Relaxed structures from a DFT study of Tl on Si's site at the Lomer edge dislocation in Si (Fd-3m)

They can include metastable forms and reference structures, such as a clean host or a free molecule. Learned potentials proposed many of the starting structures, and made any amorphous part.

The defect in the dipole's cell (Si559Tl, charge -1), relaxed in r2SCAN:
560
Lattice="19.118 -19.3038 -1.9265 19.1181 19.3038 1.9234 0 0 15.3992" pbc="T T T"
Si 19.198 -17.25 -0.001
Si 21.217 -15.868 -0.002
Si 17.388 -15.844 -0.001
Si 23.487 -11.764 0.02
Si 15.876 -11.715 0.023
Si 19.63 -11.738 -0.006
Si 12.127 -11.557 0
Si 17.751 -10.356 0.009
Si 21.586 -10.38 0.008
Si 25.454 -10.372 -0.003
Si 10.195 -10.291 -0.001
Si 14.052 -10.297 -0.003
Si 8.274 -6.471 -0.001
Si 12.117 -6.471 -0.002
Si 15.837 -6.312 -0.006
Si 23.384 -6.172 -0.007
Si 27.35 -6.034 -0.003
Si 31.276 -6.033 -0.003
Si 10.196 -5.238 0
Si 6.491 -5.023 0
Si 13.906 -5.027 -0.002
Si 17.556 -4.774 0.033
Si 21.397 -4.773 0.031
Si 25.277 -4.744 -0.003
Si 33.337 -4.739 -0.002
Si 29.31 -4.571 -0.002
Si 9.005 -1.247 -0.001
Si 11.386 -1.245 -0.001
Si 5.412 -0.767 0
Si 14.972 -0.758 -0.002
Si 1.54 -0.709 0
Si 18.848 -0.707 0
Si 22.722 -0.664 -0.001
Si 35.903 -0.667 -0.003
Si 26.66 -0.544 -0.003
Si 31.96 -0.545 -0.003
Si 19.508 -6.083 0.136
Si 18.849 -18.594 1.924
Si 17.578 -14.489 1.925
Si 21.395 -14.5 1.925
Si 23.411 -13.159 1.935
Si 19.532 -13.106 1.919
Si 15.805 -13.019 1.94
Si 10.198 -9.01 1.923
Si 14.054 -9.011 1.921
Si 17.786 -8.982 1.913
Si 21.544 -8.95 1.912
Si 25.446 -8.934 1.921
Si 29.311 -8.925 1.922
Si 8.265 -7.747 1.924
Si 12.13 -7.746 1.922
Si 15.896 -7.621 1.921
Si 23.465 -7.568 1.921
Si 27.373 -7.482 1.922
Si 10.194 -3.992 1.924
Si 6.584 -3.723 1.925
Si 13.809 -3.719 1.921
Si 17.361 -3.425 1.941
Si 21.239 -3.403 1.937
Si 25.161 -3.339 1.922
Si 33.463 -3.341 1.923
Si 29.312 -3.108 1.923
Si 8.505 -2.479 1.924
Si 11.884 -2.479 1.924
Si 4.987 -2.099 1.925
Si 15.385 -2.072 1.938
Si 19.197 -2.047 1.928
Si 23.07 -1.991 1.94
Si 35.569 -2.02 1.922
Si 27.055 -1.893 1.923
Si 31.567 -1.895 1.922
Si 7.941 1.892 1.924
Si 12.446 1.898 1.924
Si 3.939 2.019 1.925
Si 16.449 2.025 1.924
Si 20.308 2.059 1.924
Si 24.105 2.104 1.923
Si 34.52 2.098 1.922
Si 27.621 2.481 1.921
Si 30.997 2.474 1.923
Si 10.195 3.112 1.924
Si 6.048 3.338 1.925
Si 14.343 3.344 1.924
Si 18.29 3.44 1.924
Si 22.117 3.465 1.924
Si 25.701 3.728 1.922
Si 32.919 3.717 1.923
Si 29.311 3.993 1.922
Si 8.261 7.483 1.925
Si 12.133 7.485 1.924
Si 16.038 7.571 1.924
Si 19.88 7.565 1.923
Si 23.613 7.627 1.922
Si 27.382 7.75 1.922
Si 10.199 8.928 1.924
Si 14.06 8.936 1.924
Si 17.956 8.958 1.924
Si 21.723 8.987 1.923
Si 25.457 9.012 1.923
Si 23.681 12.995 1.923
Si 16.112 13.138 1.924
Si 19.976 13.11 1.924
Si 18.113 14.499 1.924
Si 21.929 14.488 1.924
Si 19.621 -7.541 1.952
Si 21.216 -15.87 3.849
Si 17.39 -15.845 3.849
Si 15.893 -11.684 3.848
Si 19.626 -11.739 3.845
Si 23.467 -11.736 3.846
Si 12.129 -11.557 3.849
Si 25.446 -10.369 3.846
Si 10.198 -10.29 3.849
Si 14.052 -10.293 3.848
Si 17.781 -10.316 3.842
Si 21.55 -10.342 3.84
Si 8.277 -6.472 3.849
Si 12.12 -6.471 3.847
Si 15.829 -6.309 3.847
Si 23.391 -6.165 3.846
Si 27.347 -6.033 3.847
Si 31.273 -6.034 3.847
Si 10.198 -5.239 3.848
Si 6.492 -5.025 3.849
Si 13.902 -5.02 3.847
Si 17.577 -4.808 3.849
Si 21.391 -4.8 3.847
Si 25.283 -4.738 3.847
Si 33.336 -4.74 3.847
Si 29.309 -4.571 3.847
Si 9.004 -1.247 3.849
Si 11.385 -1.244 3.849
Si 18.848 -0.702 3.85
Si 35.903 -0.668 3.847
Si 26.662 -0.541 3.848
Si 31.96 -0.545 3.847
Si 34.095 0.765 3.847
Si 28.117 1.248 3.847
Si 30.499 1.242 3.848
Si 10.194 4.574 3.849
Si 14.218 4.743 3.849
Si 18.112 4.812 3.848
Si 21.929 4.823 3.848
Si 25.61 5.032 3.845
Si 29.311 5.238 3.848
Si 8.234 6.034 3.85
Si 12.157 6.037 3.849
Si 16.11 6.17 3.849
Si 19.976 6.199 3.848
Si 23.68 6.316 3.847
Si 27.394 6.477 3.847
Si 31.231 6.47 3.848
Si 17.956 10.349 3.849
Si 21.724 10.322 3.848
Si 25.459 10.296 3.848
Si 14.057 10.371 3.849
Si 16.038 11.735 3.849
Si 19.879 11.743 3.848
Si 23.614 11.682 3.848
Si 12.13 11.822 3.849
Si 22.118 15.844 3.849
Si 18.292 15.869 3.849
Si 20.309 17.251 3.848
Si 19.198 -17.253 3.85
Si 19.529 -6.197 3.868
Si 5.412 -0.767 3.85
Si 1.54 -0.71 3.85
Si 14.962 -0.747 3.857
Si 22.73 -0.644 3.858
Si 7.548 0.542 3.85
Si 12.832 0.555 3.853
Si 3.605 0.666 3.85
Si 16.781 0.674 3.85
Si 20.657 0.72 3.851
Si 24.535 0.784 3.855
Si 6.18 4.725 3.858
Si 33.001 5.003 3.858
Si 18.849 -18.597 5.773
Si 17.579 -14.487 5.773
Si 21.393 -14.497 5.773
Si 19.53 -13.105 5.773
Si 23.395 -13.136 5.772
Si 15.824 -12.995 5.774
Si 10.2 -9.009 5.774
Si 14.055 -9.009 5.773
Si 17.786 -8.985 5.773
Si 21.549 -8.958 5.772
Si 25.445 -8.934 5.772
Si 29.309 -8.925 5.772
Si 8.266 -7.747 5.774
Si 12.132 -7.745 5.774
Si 15.898 -7.62 5.773
Si 19.628 -7.558 5.773
Si 23.465 -7.567 5.772
Si 27.371 -7.482 5.772
Si 10.197 -3.994 5.773
Si 6.585 -3.725 5.774
Si 13.808 -3.719 5.773
Si 17.385 -3.455 5.773
Si 21.216 -3.431 5.773
Si 25.159 -3.339 5.772
Si 33.463 -3.343 5.772
Si 29.31 -3.11 5.772
Si 8.507 -2.482 5.773
Si 11.884 -2.478 5.774
Si 4.988 -2.101 5.774
Si 15.398 -2.088 5.773
Si 19.196 -2.048 5.773
Si 23.055 -2.011 5.773
Si 35.569 -2.022 5.771
Si 27.053 -1.892 5.772
Si 31.566 -1.897 5.771
Si 7.944 1.888 5.778
Si 12.438 1.905 5.774
Si 3.939 2.018 5.776
Si 16.449 2.029 5.774
Si 20.309 2.065 5.773
Si 24.111 2.121 5.773
Si 34.521 2.096 5.773
Si 27.62 2.482 5.772
Si 30.993 2.467 5.778
Si 10.193 3.114 5.775
Si 6.051 3.332 5.779
Si 14.341 3.346 5.774
Si 18.29 3.443 5.774
Si 22.118 3.47 5.774
Si 25.706 3.74 5.773
Si 32.913 3.708 5.78
Si 29.312 3.991 5.774
Si 8.255 7.484 5.774
Si 12.129 7.486 5.774
Si 16.036 7.572 5.774
Si 19.88 7.566 5.774
Si 23.614 7.628 5.773
Si 27.384 7.751 5.773
Si 10.192 8.928 5.774
Si 14.056 8.936 5.774
Si 17.955 8.958 5.774
Si 21.724 8.987 5.773
Si 25.459 9.012 5.773
Si 23.682 12.994 5.772
Si 16.111 13.137 5.774
Si 19.976 13.109 5.773
Si 18.112 14.497 5.773
Si 21.929 14.487 5.773
Si 19.198 -17.253 7.696
Si 21.216 -15.87 7.696
Si 17.39 -15.845 7.697
Si 15.893 -11.684 7.699
Si 19.626 -11.739 7.7
Si 23.467 -11.736 7.699
Si 12.129 -11.557 7.699
Si 25.446 -10.369 7.698
Si 10.199 -10.289 7.7
Si 14.052 -10.293 7.699
Si 17.781 -10.316 7.704
Si 21.55 -10.342 7.704
Si 8.277 -6.472 7.699
Si 12.12 -6.471 7.7
Si 15.829 -6.309 7.7
Si 19.529 -6.197 7.678
Si 23.391 -6.165 7.698
Si 27.347 -6.033 7.698
Si 31.273 -6.034 7.697
Si 10.198 -5.239 7.699
Si 6.493 -5.025 7.699
Si 13.902 -5.02 7.699
Si 17.577 -4.808 7.697
Si 21.391 -4.8 7.699
Si 25.283 -4.737 7.697
Si 33.336 -4.74 7.697
Si 29.309 -4.571 7.697
Si 9.005 -1.252 7.698
Si 11.386 -1.245 7.699
Si 5.413 -0.769 7.699
Si 1.541 -0.712 7.699
Si 14.962 -0.747 7.689
Si 18.848 -0.702 7.697
Si 35.903 -0.67 7.696
Si 22.729 -0.645 7.688
Si 26.658 -0.543 7.697
Si 31.96 -0.548 7.697
Si 7.552 0.536 7.699
Si 12.833 0.554 7.694
Si 3.605 0.664 7.699
Si 16.781 0.674 7.696
Si 20.656 0.719 7.695
Si 24.534 0.784 7.691
Si 34.096 0.762 7.696
Si 28.112 1.245 7.696
Si 30.491 1.232 7.698
Si 10.192 4.575 7.699
Si 6.17 4.738 7.699
Si 14.217 4.743 7.699
Si 18.111 4.812 7.699
Si 21.929 4.823 7.699
Si 25.611 5.033 7.7
Si 33.015 5.019 7.697
Si 29.313 5.238 7.698
Si 8.231 6.037 7.699
Si 12.155 6.038 7.699
Si 16.109 6.17 7.699
Si 19.976 6.2 7.699
Si 23.681 6.317 7.698
Si 27.395 6.478 7.699
Si 31.234 6.472 7.697
Si 17.955 10.349 7.699
Si 21.724 10.322 7.698
Si 25.46 10.296 7.698
Si 14.056 10.372 7.699
Si 16.037 11.735 7.699
Si 19.879 11.742 7.698
Si 23.615 11.682 7.698
Si 12.129 11.822 7.699
Si 22.119 15.843 7.698
Si 18.292 15.867 7.698
Si 20.31 17.249 7.698
Si 18.849 -18.594 9.623
Si 17.578 -14.489 9.621
Si 21.395 -14.5 9.62
Si 23.411 -13.159 9.61
Si 19.532 -13.107 9.626
Si 15.805 -13.019 9.607
Si 10.198 -9.009 9.625
Si 14.053 -9.01 9.625
Si 17.786 -8.982 9.633
Si 21.544 -8.95 9.632
Si 25.446 -8.934 9.623
Si 29.311 -8.925 9.622
Si 8.265 -7.747 9.624
Si 12.131 -7.746 9.625
Si 15.896 -7.621 9.626
Si 23.465 -7.568 9.623
Si 19.621 -7.541 9.593
Si 27.373 -7.482 9.623
Si 10.195 -3.994 9.624
Si 6.584 -3.724 9.624
Si 13.81 -3.719 9.626
Si 17.361 -3.425 9.605
Si 21.239 -3.403 9.609
Si 25.16 -3.34 9.622
Si 33.463 -3.342 9.622
Si 29.312 -3.109 9.622
Si 8.506 -2.481 9.624
Si 11.885 -2.48 9.624
Si 4.988 -2.101 9.624
Si 15.385 -2.072 9.608
Si 19.197 -2.047 9.619
Si 23.069 -1.991 9.605
Si 35.569 -2.022 9.622
Si 27.054 -1.893 9.622
Si 31.567 -1.897 9.622
Si 7.944 1.887 9.62
Si 12.446 1.898 9.623
Si 3.939 2.018 9.623
Si 16.449 2.024 9.623
Si 20.308 2.059 9.622
Si 24.104 2.104 9.623
Si 34.52 2.096 9.62
Si 27.619 2.48 9.621
Si 30.992 2.467 9.618
Si 10.196 3.11 9.623
Si 6.051 3.332 9.618
Si 14.343 3.344 9.623
Si 18.29 3.44 9.623
Si 22.117 3.465 9.623
Si 25.7 3.728 9.623
Si 32.912 3.708 9.614
Si 29.31 3.99 9.621
Si 8.255 7.484 9.624
Si 12.129 7.486 9.624
Si 16.037 7.572 9.624
Si 19.879 7.566 9.624
Si 23.614 7.628 9.623
Si 27.385 7.752 9.624
Si 10.192 8.928 9.624
Si 14.057 8.936 9.624
Si 17.955 8.958 9.624
Si 21.724 8.987 9.623
Si 25.459 9.013 9.623
Si 23.682 12.994 9.623
Si 16.111 13.137 9.624
Si 19.976 13.109 9.623
Si 18.112 14.497 9.623
Si 21.929 14.487 9.623
Si 19.508 -6.084 11.41
Si 19.198 -17.25 11.547
Si 21.217 -15.868 11.547
Si 17.388 -15.844 11.547
Si 23.487 -11.764 11.525
Si 15.876 -11.714 11.525
Si 12.127 -11.557 11.547
Si 17.751 -10.356 11.537
Si 21.586 -10.38 11.536
Si 25.454 -10.372 11.547
Si 10.194 -10.292 11.548
Si 14.052 -10.296 11.55
Si 8.275 -6.471 11.549
Si 12.118 -6.471 11.55
Si 27.349 -6.034 11.548
Si 31.276 -6.034 11.547
Si 10.197 -5.239 11.549
Si 6.491 -5.024 11.549
Si 13.907 -5.027 11.55
Si 17.557 -4.775 11.513
Si 21.396 -4.773 11.515
Si 25.277 -4.744 11.547
Si 33.337 -4.74 11.547
Si 29.31 -4.571 11.546
Si 9.005 -1.248 11.548
Si 11.387 -1.246 11.549
Si 5.412 -0.767 11.549
Si 14.972 -0.758 11.548
Si 1.54 -0.71 11.549
Si 18.848 -0.707 11.547
Si 22.721 -0.664 11.547
Si 35.903 -0.668 11.546
Si 26.659 -0.544 11.548
Si 31.959 -0.546 11.547
Si 7.549 0.541 11.548
Si 12.84 0.548 11.549
Si 3.605 0.666 11.549
Si 16.784 0.671 11.548
Si 20.656 0.714 11.546
Si 24.527 0.77 11.548
Si 34.094 0.765 11.546
Si 28.115 1.245 11.547
Si 30.497 1.241 11.547
Si 10.195 4.572 11.547
Si 6.18 4.725 11.539
Si 14.218 4.742 11.549
Si 18.112 4.809 11.548
Si 21.928 4.82 11.548
Si 25.608 5.028 11.547
Si 33.001 5.003 11.536
Si 29.31 5.237 11.546
Si 8.235 6.033 11.547
Si 12.157 6.036 11.548
Si 16.11 6.169 11.548
Si 19.976 6.198 11.548
Si 23.68 6.314 11.547
Si 27.392 6.474 11.547
Si 31.231 6.47 11.546
Si 17.956 10.349 11.549
Si 21.724 10.322 11.548
Si 25.458 10.296 11.548
Si 14.057 10.371 11.549
Si 16.038 11.735 11.549
Si 19.879 11.743 11.548
Si 23.614 11.682 11.548
Si 12.13 11.822 11.549
Si 22.118 15.843 11.548
Si 18.292 15.868 11.548
Si 20.309 17.249 11.548
Si 19.63 -11.738 11.55
Si 15.837 -6.312 11.553
Si 23.383 -6.172 11.551
Si 18.849 -18.593 13.473
Si 17.578 -14.488 13.472
Si 21.396 -14.498 13.472
Si 19.531 -13.109 13.472
Si 23.4 -13.14 13.472
Si 15.821 -12.998 13.473
Si 17.658 -9.093 13.473
Si 21.694 -9.063 13.471
Si 10.176 -9.011 13.473
Si 14.019 -9.005 13.473
Si 25.489 -8.929 13.472
Si 29.333 -8.925 13.472
Si 8.25 -7.746 13.474
Si 12.1 -7.749 13.473
Si 15.867 -7.64 13.473
Si 23.511 -7.591 13.472
Tl 19.651 -7.547 13.474
Si 27.405 -7.484 13.472
Si 10.196 -3.993 13.474
Si 6.584 -3.723 13.474
Si 13.81 -3.722 13.473
Si 17.388 -3.457 13.472
Si 21.207 -3.443 13.472
Si 25.155 -3.344 13.472
Si 33.463 -3.341 13.472
Si 29.31 -3.11 13.472
Si 8.507 -2.48 13.473
Si 11.886 -2.48 13.474
Si 4.988 -2.1 13.474
Si 15.402 -2.094 13.473
Si 19.196 -2.05 13.473
Si 23.045 -2.023 13.472
Si 35.569 -2.02 13.472
Si 27.05 -1.896 13.472
Si 31.566 -1.896 13.472
Si 7.942 1.892 13.473
Si 12.446 1.897 13.473
Si 3.939 2.019 13.473
Si 16.45 2.023 13.473
Si 20.309 2.056 13.473
Si 24.105 2.104 13.473
Si 34.52 2.097 13.471
Si 27.621 2.48 13.471
Si 30.997 2.473 13.472
Si 10.195 3.111 13.473
Si 6.048 3.338 13.472
Si 14.343 3.343 13.473
Si 18.291 3.439 13.473
Si 22.117 3.463 13.473
Si 25.7 3.727 13.472
Si 32.918 3.716 13.471
Si 29.311 3.992 13.472
Si 8.261 7.483 13.471
Si 12.134 7.484 13.473
Si 16.039 7.571 13.473
Si 19.88 7.564 13.473
Si 23.613 7.626 13.472
Si 27.381 7.749 13.471
Si 10.199 8.927 13.473
Si 14.06 8.936 13.473
Si 17.956 8.958 13.473
Si 21.723 8.986 13.473
Si 25.457 9.011 13.472
Si 23.681 12.994 13.473
Si 16.112 13.138 13.474
Si 19.976 13.11 13.473
Si 18.113 14.498 13.473
Si 21.929 14.488 13.473
Si 7.548 0.542 15.398
Si 12.84 0.548 15.398
Si 3.605 0.667 15.399
Si 16.784 0.671 15.398
Si 20.656 0.714 15.399
Si 24.527 0.77 15.397
Si 34.095 0.765 15.396
Si 28.116 1.245 15.396
Si 30.498 1.241 15.397
Si 10.194 4.574 15.398
Si 6.171 4.736 15.398
Si 14.218 4.742 15.398
Si 18.112 4.809 15.398
Si 21.929 4.82 15.398
Si 25.609 5.028 15.397
Si 33.014 5.018 15.396
Si 29.313 5.239 15.397
Si 8.233 6.036 15.398
Si 12.157 6.037 15.398
Si 16.11 6.169 15.398
Si 19.976 6.198 15.398
Si 23.68 6.314 15.397
Si 27.393 6.475 15.397
Si 31.234 6.472 15.396
Si 17.958 10.349 15.398
Si 21.721 10.322 15.397
Si 25.449 10.295 15.397
Si 14.067 10.371 15.398
Si 16.043 11.735 15.399
Si 19.879 11.743 15.398
Si 23.608 11.683 15.397
Si 12.144 11.822 15.398
Si 22.118 15.844 15.398
Si 18.292 15.869 15.398
Si 20.309 17.251 15.398
